Simulation summary

Zn3PbSSe3 (space group #25) / LDA+U / theoretical smallest direct gap 1.385 eV
MgGa2TiO6 (space group R3) / DD-PBE0 / theoretical smallest direct gap 5.803 eV
CdCN2 (space group R-3m), +1.5% biaxial strain in the (11-20) plane / hybrid DFT (HSE06) / theoretical smallest direct gap 3.622 eV
InNa2AsI6 (space group #146) / DD-PBE0 / theoretical smallest direct gap 1.769 eV